Calculations on ordered BaScAs0.75P0.25 (I4mm, no. 107) with MS-PBEl yield a density of states within about 0.4 eV of the Fermi energy of 0.906 states/eV per atom.
Calculations on TiTa3 intermetallic (P4/nmm, no. 129) with HSE06 yield a V/N of 18.0 Å³/atom.
With SOGGA11, we obtain for Ti3CN2 (Cm) a density of states within about 0.2 eV of the Fermi energy of 0.834 states/eV per atom.
Calculations on yttrium rhodium germanide (Y2Rh3Ge) (R-3m, no. 166) with PBEsol yield a V/N of 17.2 Å³/atom.
With r²SCAN, we obtain for vanadium diantimonide (I4/mcm, no. 140) ((110) in-plane biaxial strain of -2%) a lattice strain Δd/d0 of the (110) planes of 1.099 %.
With PBEsol, we obtain for FeIr3 intermetallic (I4/mmm, no. 139) a heat of formation of -0.04 eV per atom.
With HISS+SOC, we obtain for CaZn3Se4 (R3m) a V/N of 25.4 Å³/atom.
With r²SCAN, we obtain for La2NiZn (Amm2) (remark: without LO-TO splitting) a highest Γ-point phonon frequency of 173 cm^-1.
Calculations on potassium mercury antimonide (K4HgSb2) (R-3m, no. 166) with r²SCAN yield a V/N of 44.5 Å³/atom.
With HSE06, we obtain for YRh2Ga3 intermetallic (P6/mmm, no. 191) a density of states within about 0.2 eV of the Fermi energy of 0.430 states/eV per atom.
With LDA, we obtain for titanium vanadium carbide (TiVC) (Pmn2_1, no. 31) a density of states within about 0.2 eV of the Fermi energy of 0.533 states/eV per atom.
Calculations on LaScSe2O2 (Aea2) with r2SCAN+D3(BJ)-ATM yield a heat of formation of -2.67 eV per atom.